Computed values

Task: estimate the DFT-PBEsol result for In3 La5(101) surface (#140) (13.8-Å-thick slab).
Answer: theoretical E_gap 0.00 eV

Task: estimate the DFT-HSE06 result for Ag1 Au1 Pd1 (#5) (remark: doubtful: it includes the strain energy of another functional's geometry).
Answer: formation enthalpy -0.14 eV/atom

Q: What does DFT-HSE06 give for Mg1 Pd4 Sn2 Y1(11-20) surface (#166) (6.9-Å-thick slab)?
A: The E_vac − E_F is 4.04 eV.

Task: estimate the DFT-PBEsol result for a V_Cl^{0} center in a sheet of Cl1 Co1 F1 (36-atom host supercell).
Answer: net magnetic moment of the simulation cell (spin only) 35 μ_B and maximum local spin moment 2.493 μ_B

Q: What does DFT (LDA) give for Cd4 Hg1 S5(100) surface (#44) (8.3-Å-thick slab)?
A: The electron affinity χ is 4.78 eV.

Task: estimate the DFT-r2SCAN result for Al1 La1 Zn1(100) surface (#44) (6.9-Å-thick slab).
Answer: theoretical E_gap 0.00 eV

Task: estimate the DFT-HSE06 result for Ni5 P1 Pt6(010) surface (#71) (10.4-Å-thick slab).
Answer: density of states within about 0.2 eV of the Fermi energy 0.276 states/eV per atom, degree of spin polarisation around E_F 8.98 % and maximum local spin moment 1.487 μ_B

Task: estimate the DFT-HSE06 result for a Hg_In center (14-fold site) in Ca4 In3 Mg1 (#166) (sublattice concentration 1/12).
Answer: density of states within about 0.4 eV of the Fermi energy 0.393 states/eV per atom